According to r²SCAN+rVV10, the reaction MoH(C5H5)2* + H2 → MoH2(C5H5)2* + H* (with that H on an atom that held the fragment) on amorphous HfO₂ (6.7 OH per nm²) after chemisorption of molybdenocene dihydride (MoCp2H2) as O-MoH(C₅H₅)₂* at O-H* sites with release of H₂ (cell footprint 1.19 nm²) (remark: not checked against measurements; one patch of a glass that a learned potential made; the saddle may be that of another motion) has a ΔETS (vs. separated reactants) of 1.07 eV.
According to r²SCAN+rVV10, the reaction O-H* + MoO2(acac)2 → O-MoO2(acac)* + Hacac (MoO2(acac)2 = bis(acetylacetonato)dioxomolybdenum) at a full inhibitor layer of aniline (bound by aniline + OH* → C6H6N* + H2O; 4.5 per nm²) on amorphous Al₂O₃ surface with an OH density of 7.2 nm⁻² (cell footprint 1.11 nm²) (remark: not checked against measurements; a surface atom is drawn up, over an unknown barrier; crowded by its periodic images; from a constrained structure, not a true saddle; one patch of a glass that a learned potential made; the slab has a lower form) has a ΔE‡ (from the adsorbed state) of 5.08 eV.